Simulation summary

* Co2Ga2Ge (space group P-3m1): DFT-r2SCAN (remark: without LO-TO splitting) highest zone-center phonon frequency 283 cm-1
* ScInGaAl (space group Pmmm): DFT-PBEsol (remark: without LO-TO splitting) highest zone-center phonon frequency 284 cm-1
* BaRhCoSb2 (space group I-4m2): PET-OMat-S (machine-learned potential) (remark: without LO-TO splitting) highest zone-center phonon frequency 216 cm-1
* Mg2Sc2Cu (space group I4/mmm), uniaxially strained by -1% along [100]: SevenNet-0 (machine-learned potential) (remark: without LO-TO splitting) highest zone-center phonon frequency 210 cm-1
* Sn3SSe5 (space group R3): rVV10 (remark: without LO-TO splitting) highest zone-center phonon frequency 260 cm-1
* TiNb2Pt (space group Ama2): PET-OMAD-S (machine-learned potential) (remark: without LO-TO splitting) highest zone-center phonon frequency 295 cm-1
* IrPt2Al2 (space group P-3m1), under 5 GPa: DFT-r2SCAN (remark: without LO-TO splitting) highest zone-center phonon frequency 375 cm-1
* RbAuH2I4 (space group I222): optB88-vdW (remark: without LO-TO splitting) highest zone-center phonon frequency 626 cm-1
* RbTlI2O6 (space group Pm), at the lattice parameters of KRbI2O6: HSE12s (remark: without LO-TO splitting) highest zone-center phonon frequency 857 cm-1
* GaAlBAs3 (space group P3m1): DFT-PBEsol (remark: without LO-TO splitting) highest zone-center phonon frequency 626 cm-1
* YBiO2I2 (space group P4mm): optB88-vdW (remark: without LO-TO splitting) highest zone-center phonon frequency 454 cm-1
* SrCa3O4 (space group Pm-3m), +3% (001) biaxial strain: DFT-r2SCAN (remark: without LO-TO splitting) highest zone-center phonon frequency 426 cm-1
* Cs2NaInI4 (space group P2/m): DFT-PBEsol (remark: doubtful: two programs disagree under PBEsol; without LO-TO splitting) highest zone-center phonon frequency 109 cm-1
* Cs3Na3P2 (space group R-3m): PET-OMat-S (machine-learned potential) (remark: without LO-TO splitting) highest zone-center phonon frequency 280 cm-1
* NaRa2O6I (space group Fm-3m): DFT-PBEsol (remark: without LO-TO splitting) highest zone-center phonon frequency 686 cm-1
* Co2Ga3 (space group P-3m1): DFT-HSE06 (remark: without LO-TO splitting) highest zone-center phonon frequency 283 cm-1
* TaSi2C3 (space group P3m1), +2% uniaxial strain along [0001], other dimensions held: HSEsol (remark: without LO-TO splitting) highest zone-center phonon frequency 790 cm-1
* Al4AsO3 (space group I4/mmm): HISS (remark: without LO-TO splitting) highest zone-center phonon frequency 797 cm-1
* Na3TeF (space group Pm-3m), uniaxially strained by +1.2% along [111]: DFT-PBEsol (remark: without LO-TO splitting) highest zone-center phonon frequency 234 cm-1
* Hf2TiS5Se (space group Cm): HSE06+D3(BJ) (remark: without LO-TO splitting) highest zone-center phonon frequency 357 cm-1
* Th3Te3H3IBr2 (space group Cm), at the lattice parameters of Th3Se3H3IBr2: HSE06+D3(BJ) (remark: without LO-TO splitting) highest zone-center phonon frequency 1169 cm-1
* AgPdCuSn (space group I-4m2): DFT-PBEsol (remark: without LO-TO splitting) highest zone-center phonon frequency 181 cm-1
* ScZnGaSi (space group Pmmm): MACE-MPA-0 (machine-learned potential) (remark: without LO-TO splitting) highest zone-center phonon frequency 284 cm-1
* Ta3Mo3Al2C4 (space group P3m1): DFT-PBEsol (remark: without LO-TO splitting) highest zone-center phonon frequency 660 cm-1
* Al5P3Se3 (space group Pmm2): DFT-PBEsol (remark: without LO-TO splitting) highest zone-center phonon frequency 452 cm-1
* HgCd6SeTe6 (space group R3m): PET-OMat-S+D3(BJ) (machine-learned potential) (remark: without LO-TO splitting) highest zone-center phonon frequency 182 cm-1
* LiZrCu4 (space group F-43m), strained +1.5% in shear between [110] and [001]: DFT-PBEsol (remark: without LO-TO splitting) highest zone-center phonon frequency 368 cm-1
* RbLiSnCl6 (space group P312), -0.8% (0001) biaxial strain: DFT-HSE06 (remark: without LO-TO splitting) highest zone-center phonon frequency 323 cm-1
* AgBrCl (space group P21/m): r2SCAN+D3(BJ) (remark: without LO-TO splitting) highest zone-center phonon frequency 242 cm-1
* MoP2 (space group Cmc21), -1.5% strain along [100], no Poisson relaxation: PET-OMat-S (machine-learned potential) (remark: without LO-TO splitting) highest zone-center phonon frequency 507 cm-1
* MnSn2 (space group P4/mmm): DFT-HSE06 (remark: not the ground state; without LO-TO splitting) highest zone-center phonon frequency 191 cm-1
* Zr2Sn (space group P63/mmc): HISS (remark: without LO-TO splitting) highest zone-center phonon frequency 232 cm-1